{"compound": "Mn2PtNi", "space_group": "Pmmm", "system": "(110) surface, 8.3 Å film", "method": "DFT (LDA)", "remark": "doubtful", "average distance from each atom to its closest neighbor [Å]": 2.269, "film thickness t from the outermost nuclear positions [Å]": 6.270, "minimum atomic pair distance r_min [Å]": 2.090}